Calculated properties

We ran r2SCAN+rVV10 on MgZnSeS (P3m1, no. 156) and found that its lattice thermal conductivity in its best direction at 300 K by the Boltzmann equation in r2SCAN is 18.85 W/(m K). We ran r2SCAN+U on BaCu2O3 (Cmmm, no. 65) and found that its highest vibration at Γ, without the longitudinal shift is 583 cm⁻¹, its share of the strongest infrared line in the strength of all is 36 %, its strength of the strongest infrared line is 1194 km/mol per formula unit, its strength per volume of all the infrared lines is 37.33 km/mol per Å³ and its frequency of the strongest infrared line is 446 cm⁻¹. We ran r²SCAN on Hf6Rh7Ga16 (Fm-3m, no. 225) and found that its magnetic moment is 0.00 μB/atom. We ran r²SCAN on PbTaSe2 (P-6m2, no. 187) and found that its lowest plasma frequency of any direction is 2.33 eV, its highest plasma frequency of any direction is 4.67 eV, its plasma frequency along a is 4.67 eV, its plasma frequency along b is 4.67 eV, its plasma frequency along c is 2.33 eV and its root-mean-square Fermi velocity is 6.31 10⁵ m/s. When ZrZnAl2 (P4/mmm, no. 123) is calculated with isotropic Eliashberg theory in r2SCAN, the superconducting temperature by isotropic Eliashberg theory in r2SCAN, with any correction for spin-orbit coupling is 0.0 K. We ran strained cells' levels (r2SCAN, without spin-orbit coupling) on BaLa2O4 (Fd-3m, no. 227) and found that its electrons' deformation potential is 1.4 eV. We ran G0W0@r2SCAN on Au4HgIn3 (Pmm2, no. 25) and found that its lifetime of electrons at 2 eV by G0W0 is 17.5 fs, its inelastic mean free path of electrons at 2 eV by G0W0 is 22.1 nm, its inelastic mean free path of electrons at 5 eV by G0W0 is 3.8 nm, its lifetime of holes at 2 eV by G0W0 is 14.1 fs and its inelastic mean free path of holes at 2 eV by G0W0 is 14.4 nm. We ran r²SCAN on the (111) surface of CuBe2GaTe4 (I-42m, no. 121) (remark: may be polar) and found that its surface energy is 0.54 J/m2. We ran r²SCAN on LiNbN2 (Pnma, no. 62) and found that its electronic permittivity by r2SCAN is 8.24. Measurements on MgGa2O4 (spinel, Fd-3m) find a bulk modulus of 192 GPa (single crystal, 298 K, calculated from measured stiffnesses). When inverse spinel MgGa2O4 (P4_122, no. 91) is calculated with r²SCAN, the bulk modulus is 198 GPa. When Sn3SiO8 (Immm, no. 71) is calculated with r²SCAN, the lattice thermal conductivity in its best direction at 300 K by the Boltzmann equation in r2SCAN is 22.56 W/(m K). We ran r²SCAN on double perovskite Sr2CaMoO6 and found that its formation energy is -2.93 eV/atom. When L10-ordered MnGa (double counting: fixed, kelvin: 600, wavelength: 300) is calculated with r2SCAN+DMFT at 600 K with a fixed double counting, the paramagnet's gap in DMFT's optics is 0.0 eV, the reflectance at 300 nm by DMFT is 51 %, the absorption coefficient at 300 nm by DMFT is 120.2 per μm, the weight of the conductivity under 0.5 eV by DMFT, as a share of the bands' is 37 %, the solar absorptance of a metal's flat surface by DMFT is 44 % and the daylight transmittance of a metal's 10 nm film by DMFT is 22 %. We ran GGA-PBEsol on Zr3InN (Pm-3m, no. 221) and found that its calculated band gap is 0.00 eV. When Sc4GeS2 (Cmcm, no. 63) is calculated with r2SCAN, from the optical spectrum, the plasma energy of the free electrons is 2.41 eV. When the (041) surface of Hf2CuSi4 (Cmcm, no. 63) is calculated with r²SCAN, the surface energy is 1.78 J/m2. We ran r²SCAN on orthorhombic YF3 and found that its magnetic moment is 0.00 μB/atom. We ran r²SCAN on Y3InN2 (P63/mmc) and found that its spread of the superconducting gap over the Fermi surface in r2SCAN, with any correction for spin-orbit coupling is 239 %, its London penetration depth without defects is 63.6 nm, its coherence length without defects in r2SCAN, with any correction for spin-orbit coupling is 387 nm, its product of λ and the phonons' mean square energy in r2SCAN, with any correction for spin-orbit coupling is 249 meV² and its logarithmic mean energy of the phonons that couple in r2SCAN, with any correction for spin-orbit coupling is 10.1 meV. When Sr3Al2As4 (C2/c, no. 15) is calculated with AMSET without the carriers' screening of phonons (r2SCAN's bands fitted to HSE06's, with spin-orbit coupling), the mobility of electrons at 600 K by AMSET is 9 cm²/(V s), the peak power factor with electrons at 600 K by AMSET is 8.8 μW/(cm K²), the Seebeck coefficient with 10¹⁹ electrons per cm³ at 600 K by AMSET is -415 μV/K, the peak figure of merit with electrons at 600 K for an assumed lattice is 0.38, the mobility of electrons at 600 K by AMSET along the second-best axis is 10 cm²/(V s) and the rate at which polar phonons scatter electrons in the pure crystal at 600 K is 232.3 per ps. When MgHgTe2 (R3m, no. 160) (wavelength: 355, thickness: 2000, diameter: 80, bias: 5, gap: HSE06, bands: hse06) is calculated with AMSET (on HSE06's bands), the mobility of electrons in the photodiode is 630.0 cm²/(V s) and the mobility of holes in the photodiode is 83.5 cm²/(V s). When chalcopyrite MgGeP2 is calculated with PBEsol, with HSE06's band energies, the acoustic phonons' share of the holes' resistance, to the nearest 5% is 10 %, the momentum relaxation time of holes is 84 fs, the hole mobility along c, where the crystal is tetragonal, trigonal or hexagonal is 430 cm²/(V s), the hole mobility from full matrix elements, along the best axis is 430 cm²/(V s), the size of the Seebeck coefficient with 10¹⁸ holes per cm³, by that model is 340 μV/K and the holes' density-of-states mass on HSE06's bands is 0.44 mₑ. Experimentally, BaZrO3 (Pm-3m) has a formation enthalpy of -1779.5 kJ/mol (298 K). We ran r2SCAN+rVV10 on BaZrO3 (Imma, no. 74) and found that its formation energy is -3.67 eV/atom. When ThNF (R-3m, no. 166) is calculated with r²SCAN, the quadrupole coupling of ²²⁹Th is 617.6 MHz. When LiNb3O8 (P2_1/c, no. 14) is calculated with r²SCAN, the bulk modulus is 106 GPa.